DFT results

Q: What does r²SCAN give for scandium monogermanide [Cmcm]?
A: The perceptual lightness L* is 71, the CIELAB a* (+ red, − green) is -3, the CIELAB b* (+ yellow, − blue) is 0.00 and the chroma C* is 3.

Q: What does r²SCAN give for Pd$_{5}$InSn [P4/mmm]?
A: The perceptual lightness L* is 85, the CIELAB a* (+ red, − green) is 0.00, the CIELAB b* (+ yellow, − blue) is 6 and the chroma C* is 6.